First-principles data

GW (G0W0@r2SCAN) predicts that ordered CuGaTe₁.₅Se₀.₅ (space group C2, monoclinic) has a computed smallest direct band-gap energy Eg,dir of 1.35 eV, a computed E_gap with SO coupling of 1.22 eV and a computed min. direct gap (incl. SOC) of 1.22 eV.